Ba3Zn2Pb2Si2 [Cm]; BEEF-vdW; formation energy -0.4 eV/atom
ordered MgS0.6Se0.4 [Cm]; DFT-PBEsol; formation energy -1.3 eV/atom
W2MoSiC4 [P3m1], P3m1 order with 30% unlike pairs; DFT-PBEsol; formation energy 0.4 eV/atom
Fe2Cr3O8 [R3m]; LAK (remark: doubtful: it includes the strain energy of another functional's geometry); formation energy -2.0 eV/atom
Cr3S4 [R-3]; BEEF-vdW (remark: doubtful: it includes the strain energy of another functional's geometry); formation energy -0.7 eV/atom; vs lab value: Cr3S4 (brezinaite, C2/m): formation enthalpy -599.2 kJ/mol (298.15 K)
double perovskite MgLa2GeO6; MACE-MPA-0 (machine-learned potential); formation energy -3.0 eV/atom
Ag2BiAlSe4 [C2/m]; DFT-r2SCAN; formation energy -0.4 eV/atom
BaMgS2 [Pmmn]; DFT-r2SCAN; formation energy -2.0 eV/atom
Al3B5Sb5As3 [P3m1]; DFT (LDA); formation energy 0.3 eV/atom
TbPdC2 [Amm2]; MS-B86bl (remark: doubtful: it includes the strain energy of another functional's geometry); formation energy -0.2 eV/atom
YLa3O6 [R-3]; DFT-r2SCAN; formation energy -3.7 eV/atom
ordered Hg0.25Zn0.75S0.5Se0.5 [Pmm2]; DFT-PBEsol; formation energy -0.6 eV/atom
ordered Hf0.25Zr0.75P [P-3m1]; MS0 (remark: doubtful: it includes the strain energy of another functional's geometry); formation energy -1.4 eV/atom
Rh5Pt3 [I-4m2]; DFT-r2SCAN; formation energy 0.0 eV/atom
CuZrP2 [P4/nmm]; MACE-MPA-0 (machine-learned potential); formation energy -0.8 eV/atom
Al2B3N3P2 [R3m]; vdW-DF-C09 (remark: doubtful: it includes the strain energy of another functional's geometry); formation energy -0.6 eV/atom